First-principles data

1. SrNiCuZn in R3m, #160, manganese-for-nickel substitution, site fraction 1/8: WC (remark: doubtful: it includes the strain energy of another functional's geometry) energy of substitution 1.1 eV
2. ordered Ta0.5Nb0.5W2 in P-3m1, #164, zirconium-for-tantalum substitution, site fraction 1/6: PBEsol energy of substitution 0.6 eV